Simulation summary

Formula & Space group & Functional & Remark & Pugh ratio (K/G) & Longitudinal wave speed c_L [km/s] & S-wave velocity V_S [km/s] & Debye velocity [km/s] & Debye temperature [K] & Minimum lattice thermal conductivity κ_min [W/m·K] \\
\hline
Sc12PdIn3 & P4/mmm & r2SCAN & metallic, and in good metals electrons carry most of the heat & 2.04 & 4.96 & 2.70 & 3.01 & 318 & 0.72 \\